Computed values

crystal & symmetry & method & energy difference ΔE with respect to the C2 phase [meV atom⁻¹] \\
\hline
quartz (SiO2) & No. 154 & SevenNet-0 (machine-learned potential) & -31.07 \\
TiHf & No. 166 & PET-OMAD-S (machine-learned potential) & 75.99 \\